{"compound": "Ga2AlAs3", "space_group": "P3m1", "system": "neutral As-on-Al antisite, 24-atom cell", "method": "BLYP", "theoretical energy gap between occupied and unoccupied states [eV]": 0.000}
{"compound": "orthorhombic sodium metasilicate", "space_group": "Cmc2₁, #36", "system": "neutral V_O (4-fold site), 36-atom simulation cell, with respect to the elemental phases", "method": "LDA", "remark": "doubtful: it includes the strain energy of another functional's geometry", "formation energy [eV]": 6.3}
{"compound": "orthorhombic tantalum molybdenum iridium silicide TaMoIr₂Si₂", "space_group": "Pmc2₁, #26", "method": "r2SCAN", "remark": "doubtful", "V/N [A^3/atom]": 14}
{"compound": "trigonal ordered In₀.₅Ga₀.₅As", "space_group": "P3m1, #156", "system": "neutral Ga_As (next to 4 In), 32-atom simulation cell, with respect to the elemental phases", "method": "PBEsol", "remark": "doubtful", "formation energy [eV]": 1.4}